DFT results

Cs4AgAuBi2 in C2/m, no. 12 by DFT (PBEsol) → energy of mixing from Cs2AuBi and Cs2AgBi in the Cmcm structure 1.721 meV/atom